* Ca4Cd2SbAsBi2 (space group Cm), on the lattice of Ca4Zn2SbAsBi2: r2SCAN (remark: without LO-TO splitting) top optical phonon 248 cm-1